Calculated properties

In7As4Sb3 (R3m); GAM; volume 34.2 Å³/atom
ScIn2AlN4 (Amm2), at 15 GPa; PET-OMat-S (machine-learned potential); volume 13.0 Å³/atom
Sr2ScRuO6 (Fm-3m); PBEsol (remark: not the ground state); volume 12.5 Å³/atom
Ta3NaRb2O9 (P-3m1); r2SCAN+D3(BJ)-ATM; volume 12.8 Å³/atom